r²SCAN+rVV10 run on RuOCl2 (space group Immm), at 300 K (remark: These force constants put the top of the spectrum at 860 cm⁻¹, where frozen waves give 912, so the fit is doubtful) finished: phonon frequency below which 50% of the heat is carried for a grain size of 100 nm = 118 cm⁻¹, phonon frequency below which 90% of the heat is carried for a grain size of 100 nm = 364 cm⁻¹